DFT results

missing O atom near the interface of amorphous HfO2 with amorphous SiO2, 0.3 Å into the amorphous HfO2 from interface 1, total charge +2, reaction: H in the O vacancy + H on a nearby anion → the vacancy + H2 by HISS + transition-state theory with a kT/h prefactor (remark: one path at one site in one model; may include a change elsewhere in the stack; not checked against measurements) -> log10 of the zero-point-corrected forward rate per second (at 125 °C) -13.4, log10 of the zero-point-corrected forward rate per second (at 400 °C) -2.4, log10 of the zero-point-corrected reverse rate per second (at 125 °C) -9.2, log10 of the zero-point-corrected reverse rate per second (at 400 °C) 0.0
missing O atom near the interface of amorphous HfO2 with amorphous In3GaZn2O8, 1.2 Å into the amorphous HfO2 from interface 2, total charge +1, reaction: H in the O vacancy → the vacancy + H on a nearby anion by HISS + transition-state theory with a kT/h prefactor (remark: one path at one site in one model; not checked against measurements) -> log10 of the zero-point-corrected forward rate per second (at 125 °C) -11.1, log10 of the zero-point-corrected forward rate per second (at 400 °C) -1.1
regular silicon-silicon bond close to the Si(001)/nitrided SiO2 interface, 1.2 Å into the Si from interface 1, total charge 0, reaction: Si-Si + H2O → Si-OH + H-Si by r²SCAN + transition-state theory with a kT/h prefactor (remark: one path at one site in one model; not checked against measurements) -> log10 of the zero-point-corrected forward rate per second (at 125 °C) -10.4, log10 of the zero-point-corrected forward rate per second (at 400 °C) -0.7, log10 of the zero-point-corrected reverse rate per second (at 125 °C) -4.6, log10 of the zero-point-corrected reverse rate per second (at 400 °C) 2.8
a Si dangling bond (backed by two Si and one O) near the interface of SiO2 on Si0.75Ge0.25(001) strained to Si, 0.7 Å into the Si0.75Ge0.25 from interface 2, total charge 0, reaction: Si-H + H′2 → Si-H′ + HH′ by r²SCAN+rVV10 + transition-state theory with a kT/h prefactor (remark: one path at one site in one model; the same calculation in HSE06 missed its lab check) -> log10 of the zero-point-corrected forward rate per second (at 125 °C) -4.8, log10 of the zero-point-corrected forward rate per second (at 400 °C) 2.7
Si dangling-bond defect of the Si_2O≡Si type near the interface of Al2O3 on Si(001), 0.6 Å into the Si from interface 1, the upper (001) face of Si against Al2O3, total charge 0, reaction: Si• + HF → Si-F + H by HISS + transition-state theory with a kT/h prefactor (remark: one path at one site in one model; a route with other bond changes is lower; the released atom ends up bonded, not free; not checked against measurements) -> log10 of the zero-point-corrected forward rate per second (at 125 °C) -7.2, log10 of the zero-point-corrected forward rate per second (at 400 °C) 1.3, log10 of the zero-point-corrected reverse rate per second (at 125 °C) -11.0, log10 of the zero-point-corrected reverse rate per second (at 400 °C) -1.0
Ge dangling-bond defect of the Ge_2O≡Ge type near the interface of GeO2 on Ge(001), 0.9 Å into the Ge from interface 1, total charge -1, reaction: Ge-H + H in a bond of the channel → bare Ge + H2 by HISS + transition-state theory with a kT/h prefactor (remark: one path at one site in one model; the bonds that change differ from those named; not checked against measurements) -> log10 of the zero-point-corrected forward rate per second (at 125 °C) 1.2, log10 of the zero-point-corrected forward rate per second (at 400 °C) 6.2, log10 of the zero-point-corrected reverse rate per second (at 125 °C) -2.9, log10 of the zero-point-corrected reverse rate per second (at 400 °C) 3.8
Si dangling bond with mixed back-bonding (two C, one N) near nitrided-SiO<sub>2</sub>-covered 4H-SiC(11-20), 0.6 Å into the 4H-SiC from interface 2, total charge 0, reaction: Si• + NH3 → Si-NH2 + H by HISS + transition-state theory with a kT/h prefactor (remark: one path at one site in one model; the bonds that change differ from those named; an end point may not be fully relaxed; not checked against measurements) -> log10 of the zero-point-corrected forward rate per second (at 125 °C) -7.5, log10 of the zero-point-corrected forward rate per second (at 400 °C) 1.0, log10 of the zero-point-corrected reverse rate per second (at 125 °C) 2.1, log10 of the zero-point-corrected reverse rate per second (at 400 °C) 6.8
regular Si-O bond near the interface of SiO2 on the polar faces of GaN, 1.3 Å into the amorphous SiO2 from interface 1, the Ga face, (0001), of GaN against SiO2, total charge 0, reaction: Si-O + H2O → Si-OH + H-O by RPBE + transition-state theory with a kT/h prefactor (remark: one path at one site in one model; an end point may not be fully relaxed; more than one step, with one saddle converged; not checked against measurements) -> log10 of the zero-point-corrected forward rate per second (at 125 °C) -15.0, log10 of the zero-point-corrected forward rate per second (at 400 °C) -3.4